Calculated properties

the gas-phase reaction MoH6 → MoH5 + H was studied in a collision-limit estimate on r²SCAN-D4//PBE0-D3(BJ) (remark: not checked against measurements), where its upper-limit estimate of log10(k∞ / s⁻¹) at T = 200 °C equals -10.5, its upper-limit estimate of log10(k∞ / s⁻¹) at T = 300 °C equals -5.6 and its upper-limit estimate of log10(k∞ / s⁻¹) at T = 400 °C equals -2.2.